Computed values

According to HSE06 on r²SCAN geometries, MgZnO2 in space group Pmc2₁ doped to 2.6×10²¹ cm⁻³ with Zr on the Mg sublattice (12.5% of sites) (ordered alloy, periodic array of neutral dopants, at the undoped r2SCAN lattice, site symmetry m, no spin-orbit coupling) (remark: not checked against measurements; the host is distorted throughout the cell; another form is close in energy, and other methods may prefer it) has a calculated mean energy of the second-lowest impurity band in the gap (above the valence band edge) of 3.67 eV, a calculated bottom of the second-lowest impurity band in the gap (above the valence band edge) of 2.98 eV, a calculated top of the second-lowest impurity band in the gap (above the valence band edge) of 3.84 eV, a filling of the second-lowest impurity band in the gap of 100 %, a share on Zr of the second-lowest impurity band in the gap of 12 % and a share on Zr's neighbors of the second-lowest impurity band in the gap of 18 %.